As substituting for S (site 2 of 2) in TiSn4S2Se8 (space group P3m1) (1 in 6) was studied in r2SCAN (remark: doubtful: it includes the strain energy of another functional's geometry), where its energy of substitution equals 1.88 eV.